Simulation summary

AuSbBr4 (C2/c), 121Sb Mössbauer spectrum | r2SCAN+rVV10 | antimony isomer shift referenced to InSb -9.68 mm/s | Sb quadrupole coupling constant -1.11 mm/s | zz component of the Sb electric-field-gradient tensor in its principal axis system 2.52 ×10²¹ V/m² | asymmetry parameter of the electric field gradient at Sb 0.11
CsMnRhAs2 (I-4m2) | DFT (r2SCAN) | minimum Mn–As interatomic distance 2.45 Å | minimum Rh–As interatomic distance 2.45 Å | minimum Cs–As interatomic distance 3.69 Å